1. C1 I1 N1 (space group R3m): r²SCAN+D3(BJ)-ATM+SOC m<sub>h</sub>* (harmonic average over directions) 1.563 m₀
2. Ag1 H2 O4 P1 (space group Fdd2): GGA-PBEsol (remark: doubtful) m<sub>h</sub>* (harmonic average over directions) 3.559 m₀
3. Mo2 O8 Zr1 (space group P-3m1), +2% uniaxial strain along [11-20], other dimensions held: rev-vdW-DF2 (remark: doubtful) m<sub>h</sub>* (harmonic average over directions) 3.240 m₀
4. O2 Sc1 (space group C2/m): HSE (remark: doubtful) m<sub>h</sub>* (harmonic average over directions) 2.383 m₀
5. CsRbPdH4 (space group I-4m2): HSE (remark: doubtful) m<sub>h</sub>* (harmonic average over directions) 8.173 m₀
6. beta-Li<sub>3</sub>N, +4.5% shear strain between [11-20] and [1-100]: GLLB-SC m<sub>h</sub>* (harmonic average over directions) 1.355 m₀
7. Mo3 S4 Se2 (space group Cm), +3% biaxial strain in the (001) plane: r²SCAN+D3(BJ) m<sub>h</sub>* (harmonic average over directions) 0.757 m₀, E(ε) − E(0) 11.00 meV per atom, half-trace of the in-plane stress tensor (compression negative) 3.005 GPa
8. NaCN (space group Cc), at 0.5 GPa: LDA m<sub>h</sub>* (harmonic average over directions) 2.646 m₀
9. Ba1 Bi1 Hg1 Na1 (space group F-43m): r²SCAN m<sub>h</sub>* (harmonic average over directions) 1.317 m₀
10. Mg2 O7 Ta2 (space group Fd-3m): vdW-DF2 m<sub>h</sub>* (harmonic average over directions) 1.571 m₀, G<sub>H</sub> 83.97 GPa, polycrystalline Young's modulus (Hill) 208.2 GPa, C<sub>11</sub> 260.5 GPa, C<sub>12</sub> 69.67 GPa
11. 3R-GaSe: optB88-vdW m<sub>h</sub>* (harmonic average over directions) 0.274 m₀ [observed: GaSe (phase not stated): hole mass = 0.5 m_e (density-of-states, approximate value, p-type, Hall constant)]
12. Bi1 Cs1 Li1 Tl1 (space group R3m): MS2 m<sub>h</sub>* (harmonic average over directions) 0.360 m₀
13. Rb2PbBr4 (space group C2/m): r²SCAN m<sub>h</sub>* (harmonic average over directions) 1.613 m₀
14. InB3N4 (space group Amm2), -0.75% biaxial strain in the (010) plane: r²SCAN m<sub>h</sub>* (harmonic average over directions) 0.579 m₀, E(ε) − E(0) 1.937 meV per atom, half-trace of the in-plane stress tensor (compression negative) -3.961 GPa
15. C<sub>2</sub>H<sub>6</sub>Cl<sub>2</sub>STe (space group P2<sub>1</sub>): GGA-PBEsol m<sub>h</sub>* (harmonic average over directions) 5.206 m₀
16. ordered Mg<sub>0.25</sub>Cd<sub>0.25</sub>Zn<sub>0.5</sub>O (space group R3m): LDA+U m<sub>h</sub>* (harmonic average over directions) 0.758 m₀
17. ordered RbO<sub>2</sub>I<sub>0.25</sub>Cl<sub>0.75</sub> (space group Imm2), +2% uniaxial strain along [010]: HLE16 (remark: doubtful) m<sub>h</sub>* (harmonic average over directions) 3.045 m₀
18. Cd2 Hg1 Sn1 Te4 (space group P1): SCAN+rVV10 m<sub>h</sub>* (harmonic average over directions) 0.362 m₀
19. As2 Ba1 O11 Ta2 (space group R-3m), +1.5% shear strain between [1-100] and [11-20]: r²SCAN (remark: doubtful) m<sub>h</sub>* (harmonic average over directions) 1.613 m₀
20. ordered ScIn<sub>0.5</sub>Ga<sub>0.5</sub>O<sub>3</sub> (space group R3), R3 order with 67% unlike pairs: GGA-PBEsol (remark: doubtful) m<sub>h</sub>* (harmonic average over directions) 2.164 m₀
21. γ-Si3N4 (space group Fd-3m), -0.8% uniaxial strain along [110]: r²SCAN (remark: doubtful) m<sub>h</sub>* (harmonic average over directions) 0.740 m₀
22. Ag1 Al1 Cd2 Se4 (space group I-42m): TASK (remark: doubtful) m<sub>h</sub>* (harmonic average over directions) 0.738 m₀
23. GaBN2 (space group P-4m2), +2% uniaxial strain along [110]: GGA-PBEsol (remark: doubtful: the result may have an error that comes from the set-up or the analysis) m<sub>h</sub>* (harmonic average over directions) 0.546 m₀
24. Br4 Ge1 Pb1 (space group P2/m): LDA (remark: doubtful) m<sub>h</sub>* (harmonic average over directions) 0.706 m₀, total energy with respect to the C2 structure -1.36 meV per atom